First-principles data

When K2LiAlH6 [R-3m] is calculated with r²SCAN, the B/G is 1.17, the longitudinal sound velocity is 6.14 km s⁻¹, the transverse speed of sound is 3.88 km s⁻¹, the Debye sound velocity vD is 4.27 km s⁻¹, the Debye temperature is 553 K and the minimum phonon thermal conductivity is 1.5 W/m·K. We ran r²SCAN on La8Sn5As [I-4] (remark: metallic, and in good metals electrons carry most of the heat) and found that its B/G is 1.87, its longitudinal sound velocity is 3.65 km s⁻¹, its transverse speed of sound is 2.04 km s⁻¹, its Debye sound velocity vD is 2.27 km s⁻¹, its Debye temperature is 211 K and its minimum phonon thermal conductivity is 0.42 W/m·K. When Sc4Co3Ir [Pmmm] is calculated with r²SCAN (remark: metallic, and in good metals electrons carry most of the heat), the B/G is 1.61, the longitudinal sound velocity is 5.42 km s⁻¹, the transverse speed of sound is 3.16 km s⁻¹, the Debye sound velocity vD is 3.51 km s⁻¹, the Debye temperature is 416 K and the minimum phonon thermal conductivity is 1.0 W/m·K. We ran r2SCAN+U on MnIn2SbO8 [Cmmm] and found that its B/G is 2.41, its longitudinal sound velocity is 6.70 km s⁻¹, its transverse speed of sound is 3.46 km s⁻¹, its Debye sound velocity vD is 3.88 km s⁻¹, its Debye temperature is 507 K and its minimum phonon thermal conductivity is 1.5 W/m·K. When Rb3(B12H12)Cl [R-3m] is calculated with r²SCAN, the B/G is 1.52, the longitudinal sound velocity is 3.91 km s⁻¹, the transverse speed of sound is 2.32 km s⁻¹, the Debye sound velocity vD is 2.56 km s⁻¹, the Debye temperature is 335 K and the minimum phonon thermal conductivity is 0.91 W/m·K. We ran r²SCAN on Ca5Cu2Ag [I4/mcm] (remark: metallic, and in good metals electrons carry most of the heat) and found that its B/G is 2.20, its longitudinal sound velocity is 4.01 km s⁻¹, its transverse speed of sound is 2.13 km s⁻¹, its Debye sound velocity vD is 2.38 km s⁻¹, its Debye temperature is 234 K and its minimum phonon thermal conductivity is 0.50 W/m·K. We ran r2SCAN+rVV10 on C7H8BrCuNO [P-1] and found that its B/G is 2.30, its longitudinal sound velocity is 3.15 km s⁻¹, its transverse speed of sound is 1.65 km s⁻¹, its Debye sound velocity vD is 1.85 km s⁻¹, its Debye temperature is 254 K and its minimum phonon thermal conductivity is 0.76 W/m·K. When Sc4Ga2O [P21/m] is calculated with r²SCAN (remark: metallic, and in good metals electrons carry most of the heat), the B/G is 1.93, the longitudinal sound velocity is 5.61 km s⁻¹, the transverse speed of sound is 3.11 km s⁻¹, the Debye sound velocity vD is 3.46 km s⁻¹, the Debye temperature is 384 K and the minimum phonon thermal conductivity is 0.91 W/m·K. We ran r²SCAN on Ca2Rh4Ga3Sn [P-4m2] (remark: metallic, and in good metals electrons carry most of the heat) and found that its B/G is 4.30, its longitudinal sound velocity is 4.48 km s⁻¹, its transverse speed of sound is 1.89 km s⁻¹, its Debye sound velocity vD is 2.13 km s⁻¹, its Debye temperature is 239 K and its minimum phonon thermal conductivity is 0.65 W/m·K. When hexagonal YGaO3 [P63cm] is calculated with r²SCAN, the B/G is 2.17, the longitudinal sound velocity is 7.09 km s⁻¹, the transverse speed of sound is 3.79 km s⁻¹, the Debye sound velocity vD is 4.23 km s⁻¹, the Debye temperature is 546 K and the minimum phonon thermal conductivity is 1.5 W/m·K. When Sr3AuAl3Ge2 [P-62m] is calculated with r²SCAN (remark: metallic, and in good metals electrons carry most of the heat), the B/G is 1.46, the longitudinal sound velocity is 4.49 km s⁻¹, the transverse speed of sound is 2.69 km s⁻¹, the Debye sound velocity vD is 2.97 km s⁻¹, the Debye temperature is 310 K and the minimum phonon thermal conductivity is 0.67 W/m·K. When YGaF6 [Fm-3m] is calculated with r²SCAN, the B/G is 2.42, the longitudinal sound velocity is 6.68 km s⁻¹, the transverse speed of sound is 3.45 km s⁻¹, the Debye sound velocity vD is 3.86 km s⁻¹, the Debye temperature is 450 K and the minimum phonon thermal conductivity is 1.2 W/m·K. When CsDyMo2O8 [P2/c] is calculated with r²SCAN, the B/G is 2.52, the longitudinal sound velocity is 3.39 km s⁻¹, the transverse speed of sound is 1.73 km s⁻¹, the Debye sound velocity vD is 1.93 km s⁻¹, the Debye temperature is 228 K and the minimum phonon thermal conductivity is 0.60 W/m·K. When HoCuPb [P63/mmc] is calculated with r²SCAN (remark: metallic, and in good metals electrons carry most of the heat), the B/G is 1.86, the longitudinal sound velocity is 3.50 km s⁻¹, the transverse speed of sound is 1.96 km s⁻¹, the Debye sound velocity vD is 2.18 km s⁻¹, the Debye temperature is 231 K and the minimum phonon thermal conductivity is 0.52 W/m·K. We ran r2SCAN+U on NaNiF3 [Pnma] and found that its B/G is 2.08, its longitudinal sound velocity is 5.76 km s⁻¹, its transverse speed of sound is 3.12 km s⁻¹, its Debye sound velocity vD is 3.48 km s⁻¹, its Debye temperature is 462 K and its minimum phonon thermal conductivity is 1.3 W/m·K. We ran r²SCAN on MgNi4Sn6 [I-42m] (remark: metallic, and in good metals electrons carry most of the heat) and found that its B/G is 2.88, its longitudinal sound velocity is 4.20 km s⁻¹, its transverse speed of sound is 2.04 km s⁻¹, its Debye sound velocity vD is 2.30 km s⁻¹, its Debye temperature is 256 K and its minimum phonon thermal conductivity is 0.65 W/m·K. We ran r²SCAN on BaGaSn [P63/mmc] (remark: metallic, and in good metals electrons carry most of the heat) and found that its B/G is 1.38, its longitudinal sound velocity is 3.69 km s⁻¹, its transverse speed of sound is 2.24 km s⁻¹, its Debye sound velocity vD is 2.48 km s⁻¹, its Debye temperature is 232 K and its minimum phonon thermal conductivity is 0.45 W/m·K. When TaNb14Au [P4/mmm] is calculated with r²SCAN (remark: metallic, and in good metals electrons carry most of the heat), the B/G is 3.21, the longitudinal sound velocity is 5.15 km s⁻¹, the transverse speed of sound is 2.41 km s⁻¹, the Debye sound velocity vD is 2.72 km s⁻¹, the Debye temperature is 309 K and the minimum phonon thermal conductivity is 0.81 W/m·K. When CsNi(CN)2Cl [I4/mmm] is calculated with r²SCAN, the B/G is 2.24, the longitudinal sound velocity is 4.13 km s⁻¹, the transverse speed of sound is 2.18 km s⁻¹, the Debye sound velocity vD is 2.44 km s⁻¹, the Debye temperature is 268 K and the minimum phonon thermal conductivity is 0.64 W/m·K. When Y2CoRhAl [Imm2] is calculated with r²SCAN (remark: metallic, and in good metals electrons carry most of the heat), the B/G is 3.00, the longitudinal sound velocity is 4.64 km s⁻¹, the transverse speed of sound is 2.23 km s⁻¹, the Debye sound velocity vD is 2.50 km s⁻¹, the Debye temperature is 277 K and the minimum phonon thermal conductivity is 0.70 W/m·K. We ran r²SCAN on Y2AlGe3 [Pnma] (remark: metallic, and in good metals electrons carry most of the heat) and found that its B/G is 1.74, its longitudinal sound velocity is 4.98 km s⁻¹, its transverse speed of sound is 2.84 km s⁻¹, its Debye sound velocity vD is 3.16 km s⁻¹, its Debye temperature is 340 K and its minimum phonon thermal conductivity is 0.78 W/m·K. When alpha-Zr2O(PO4)2 is calculated with r²SCAN, the B/G is 1.74, the longitudinal sound velocity is 6.41 km s⁻¹, the transverse speed of sound is 3.65 km s⁻¹, the Debye sound velocity vD is 4.06 km s⁻¹, the Debye temperature is 510 K and the minimum phonon thermal conductivity is 1.4 W/m·K. When SrNbO3 [P4/mbm] is calculated with r²SCAN (remark: metallic, and in good metals electrons carry most of the heat), the B/G is 2.00, the longitudinal sound velocity is 7.17 km s⁻¹, the transverse speed of sound is 3.93 km s⁻¹, the Debye sound velocity vD is 4.38 km s⁻¹, the Debye temperature is 553 K and the minimum phonon thermal conductivity is 1.5 W/m·K. We ran r²SCAN on Co5Si [Pmmn] (remark: metallic, and in good metals electrons carry most of the heat) and found that its B/G is 2.73, its longitudinal sound velocity is 5.90 km s⁻¹, its transverse speed of sound is 2.93 km s⁻¹, its Debye sound velocity vD is 3.28 km s⁻¹, its Debye temperature is 442 K and its minimum phonon thermal conductivity is 1.3 W/m·K.